Computed values

DFT (LDA) run on Na/B co-substituted wurtzite ZnO with cation-site fractions of 8.33% Na and 8.33% B, stress-free, one quasi-random Zn40Na4B4O48 cell (remark: not checked against measurements) finished: lattice constant a = 3.193 Å, lattice constant c = 5.077 Å
DFT-r2SCAN run on Si on Al's site near the interface of Al2O3 on Si(001), 2.5 Å into the amorphous Al2O3 from interface 2, the lower (001) face of Si against Al2O3, at a site bonded to 4 O (remark: one site in one model; shallow levels aren't counted; includes a wider rearrangement of the stack) finished: stable charge across the gap of Si = 1 e
LC-ωPBE-D3(BJ)/SMD//B3LYP-D4 run on reaction in water in which the ClO⁻ anion oxidizes the Ge–H bond of GeH₃-H, 3 further explicit waters, etchant at 1 mol/L, one-step oxidation (remark: this method missed its lab check; B3LYP-D4 and ωB97M-V disagree, so the saddle may be misplaced; only the oxidant's O transfer was searched, and its Cl transfer may be much faster; ωB97M-V's barriers for Ge and SiGe are far above those from measured etch rates) finished: Gibbs energy barrier at 25 °C (largest rise from the reactants or any minimum reached first) = 160.7 kJ/mol, log10 of the Eyring rate per bond in s⁻¹ (25 °C, 1 mol/L of etchant) = -15.4
rev-vdW-DF2 on r2SCAN+rVV10 geometries run on one CO molecule on free-standing monolayer h-BN with a 16-atom hole (four rings, fused as in pyrene) whose 10 rim atoms each carry one H, the relaxed defect's two sides differ, and one is called the upper (remark: r2SCAN+rVV10 missed its lab check on the few such cases measured; partly strain, at r2SCAN+rVV10's lattice constant) finished: barrier to pass through the sheet from its physisorption well on the upper side = 0.015 eV
r2SCAN ΔSCF on r2SCAN+rVV10 geometries run on hydroxylated wurtzite ZnO(0001) (5.6 bridging OH/nm²), C atom (in C4H9O; bonded to 3 H and C; one of 3 alike) of the adsorbed product of the step OH* + tBuOH → OtBu* + H2O, coverage 0.92 per nm² (remark: not checked against measurements; the slab has an unscreened polarization field; the product may have lower forms) finished: core-level C 1s binding-energy shift (relative to C bonded to 3 H and C in gaseous tBuOH) = -2.05 eV, initial-state part of the C 1s shift (relative to C bonded to 3 H and C in gaseous tBuOH) = -0.62 eV, final-state (screening) part of the C 1s shift (relative to C bonded to 3 H and C in gaseous tBuOH) = -1.43 eV
r2SCAN+rVV10 run on polar o-HfO₂ with 6.25% of the cations replaced by Sc and 1.56% of the O sites left vacant as compensation, (111) film at -1% biaxial strain, one quasi-random Hf30Sc2O63 cell, lowest unconstrained path found for polarization reversal in 32 formula units finished: volume per cation site (at the transition state) = 33.34 Å³, calculated band gap (at the transition state) = 4.20 eV
rev-vdW-DF2//r2SCAN+rVV10 run on initially clean InP(110) after adsorption of 16.3 Br atoms per nm², reaction 1/2 Br2(g) → Br(surface), 1.47 nm² cell (remark: r2SCAN+rVV10 missed its lab check on metals; a lower structure may exist; a rebuilt layer, which a real surface needn't reach) finished: mean reaction energy (from zero up to this coverage) = -1.16 eV, mean reaction energy (from 12.2 per nm² up to this coverage) = -0.80 eV
r2SCAN+rVV10 run on polar o-Hf₀.₂₅Zr₀.₇₅O₂ with 6.25% of the cations replaced by Gd and 1.56% of the O sites left vacant as compensation, stress-free, one quasi-random Zr23Hf7Gd2O63 cell, lowest unconstrained path found for polarization reversal in 32 formula units (remark: 4f levels left out) finished: volume per cation site (at the transition state) = 34.18 Å³, calculated band gap (at the transition state) = 4.11 eV
r2SCAN+rVV10 run on clean SrO-terminated tetragonal SrTiO₃(001) surface after substitution of 5.0 O nm⁻² by 2 Br each, 1.21 nm² cell (remark: a rebuilt layer, which a real surface needn't reach; from a provisional projection) finished: mean ICOHP of the intact back bonds to O before the modification (surface Ti bonded to 1 Br of the added atoms) = -4.44 eV, mean ICOHP of the intact back bonds to O after the modification (surface Ti bonded to 1 Br of the added atoms) = -4.87 eV
LAK on r2SCAN geometries run on a-InGaO (In:Ga = 3:1), O atom (bonded to 4 In; 3.97 Å from the defect) at interstitial H (charge +1; as a hydroxyl; nearest metals Ga at 2.5 Å, In at 2.5 Å, Ga at 2.7 Å, In at 2.7 Å and Ga at 3.0 Å) (remark: such values missed their lab check; a learned potential made the glass; includes a lasting rearrangement of the glass) finished: quadrupole coupling C_Q of ¹⁷O = 2.18 MHz
r2SCAN molecular dynamics run on Sb₂Te₃, Te PKA, tetradymite structure, bonded to 3 Sb, 140-atom cell at 0 K, at r2SCAN+rVV10's lattice, kicked about 3° off [000-1], 121° from pointing at a bonded neighbour, on a line that passes 2.2 Å from the Sb atom 4.8 Å ahead, one trajectory after a recoil of 10.9 eV finished: distance of the struck atom from its site (at 78.57 fs) = 2.65 Å, distance of the struck atom from its site (at 121.07 fs) = 3.53 Å, distance of the struck atom from its site (at 179.05 fs) = 4.20 Å, distance of the struck atom from its site (at 261.55 fs) = 4.37 Å, distance of the struck atom from its site (at 396.55 fs) = 4.46 Å, distance of the struck atom from its site (at 591.55 fs) = 4.89 Å
HSE06 on r2SCAN+rVV10 geometries run on freestanding (100)-oriented antipolar Pbca HfO₂ thin film with a thickness of 6 cation layers, indexed on a 10.0 × 5.2 × 5.0 Å cell, at -3% biaxial strain, bare (remark: not checked against measurements; it may have no barrier to the lower form; only metastable) finished: magnitude of the difference between its faces' vacuum levels = 0.06 eV
DFT-r2SCAN run on Ta₂N (space group No. 162), Rh diffusion by exchange with a vacancy, on Ta's site, paired with a vacancy of Ta, rich limits set by the pure elements or spontaneous vacancies, ignoring other compounds (remark: this method missed its lab check; diffusion in real samples may be far faster) finished: activation energy of diffusion with equilibrium vacancies (Ta-rich) = 5.37 eV, activation energy of diffusion with equilibrium vacancies (N-rich) = 3.83 eV
harmonic transition-state theory on r2SCAN+rVV10//rev-vdW-DF2 run on SiH₂I₂* → SiH₂I* + I* on Cl-precovered Co/Si-terminated CoSi(100) (8.5 Cl/nm²), 1.17 nm² cell (remark: the same calculation in rev-vdW-DF2 missed its lab check on clean surfaces' barriers; the saddle has no imaginary mode on a rigid slab; the surface itself rearranges; the layer rearranges into a higher form than its reference, and a lower one may exist; the barrier may be too low, as DFT didn't follow the whole path; the slab's lower magnetic state isn't used) finished: log10 of the reaction probability per collision from the gas (300 °C, if the layer doesn't block it) = -23.8
HSE06 on r2SCAN+rVV10 geometries run on polar o-Hf₀.₅Zr₀.₅O₂ with 12.5% of the cations replaced by Gd and 3.12% of the O sites left vacant as compensation, (001) film at -2% biaxial strain, one quasi-random Hf14Zr14Gd4O62 cell, lowest unconstrained path found for polarization reversal in 32 formula units (remark: 4f levels left out) finished: calculated band gap (at the transition state) = 5.11 eV
DD-PBE0 run on a-SnO₂:H_i, 156-atom sample no. 1 (remark: a learned potential made the glass; the activation energy is too high, to judge by measurements on In-Ga-Zn oxides) finished: long-range migration barrier from the deepest site (charge +1) = 1.38 eV
DFT-PBEsol run on fluorinated α-Al2O3(0001), with 15.3 bridging F per nm², band of the Al-F stretch of F bonded to two Al (mixed with the symmetric Al-F stretch of F bonded to two Al; motion of the slab's own bonds; 20 modes per cell), 1.4 nm² cell finished: mean length of the stretching bonds = 1.766 Å
DFT (LDA) run on zinc blende ZnO with Si on 2.08% of the cation sites and compensating vacancies on 2.08% of the cation sites, stress-free, one quasi-random Zn46SiO48 cell (remark: not checked against measurements) finished: energy relative to the wurtzite phase = 15.0 meV per formula unit
r2SCAN+rVV10 run on α-MoTe₂, Li interstitial finished: Bader charge of the Li atom (defect charge +1) = 0.88 e
DD-RSH-CAM run on Zn₇MgSe₈ (space group No. 216), Rh dopant on a Zn site, an ordered alloy, on the 4b site with 4 Se neighbours at a mean 2.47 Å finished: zero phonon line (hole capture at charge -1) = 2.42 eV, relaxation energy (hole capture at charge -1) = 0.29 eV, mean phonon energy (hole capture at charge -1) = 21 meV, lower bound on the Huang Rhys factor (hole capture at charge -1) = 13.6, classical barrier to nonradiative capture (hole capture at charge -1) = 3.88 eV, emission peak if radiative (hole capture at charge -1) = 2.12 eV
DD-PBE0 on HSE06 geometries run on zinc-blende GaAs (space group F-43m), Si on Ga's site next to a vacancy of Ga, charge -1, spin 1/2, about C1 symmetry, nucleus: Ga with 4 As at 2.46 to 2.49 Å, 5.87 Å from the atom with the most spin (remark: the isotropic part lacks core polarization) finished: isotropic ⁶⁹Ga hyperfine coupling a = 38.9 MHz, axial ⁶⁹Ga hyperfine coupling b (A∥ = a + 2b) = 8.36 MHz
binary-encounter-Bethe (BEB) theory on G0W0 levels//ωB97X-D3(BJ) run on gaseous PH2Et, name: ethylphosphine (remark: not checked against measurements) finished: total electron-impact ionization cross section at 10 eV = 0.0745 Å², total electron-impact ionization cross section at 12 eV = 0.470 Å², total electron-impact ionization cross section at 15 eV = 1.68 Å², total electron-impact ionization cross section at 20 eV = 4.22 Å², total electron-impact ionization cross section at 30 eV = 7.78 Å², total electron-impact ionization cross section at 50 eV = 10.3 Å²
DD-PBE0 on HSE06 geometries run on monoclinic Ga₂O₃, K dopant on a Ga site, charge -1, spin 1/2, on the Ga site with 6 O at a mean 2.00 Å, about C1 symmetry, nucleus: Ga with 6 O at 1.95 to 2.08 Å, 2.08 Å from the atom with the most spin (remark: this charge is never the stable one; the isotropic part lacks core polarization) finished: isotropic ⁶⁹Ga hyperfine coupling a = -32.7 MHz, axial ⁶⁹Ga hyperfine coupling b (A∥ = a + 2b) = -0.39 MHz
optB88-vdW//rev-vdW-DF2 run on the reaction Ir(hfac)(CO)2* + O* → Ir(hfac)(CO)* + CO2* on Ir(211), hfac: hexafluoroacetylacetonate (remark: the same calculation in rev-vdW-DF2 missed its lab check; only an estimate, as no saddle converged) finished: activation barrier from the separately adsorbed reactants = 1.85 eV